V₃YBa₂O₁₁ [P2₁/c] was studied in r2SCAN meta-GGA, where its electrons per atom (filled shells, Ba 5p) equals 5.9, its band centre from the valence band top (filled shells, Ba 5p) equals -9.81 eV, its electrons per atom (filled shells, Y 4d) equals 1.1, its band centre from the valence band top (filled shells, Y 4d) equals -2.49 eV, its electrons per atom (filled shells, V 3d) equals 3.0 and its band centre from the valence band top (filled shells, V 3d) equals -2.81 eV.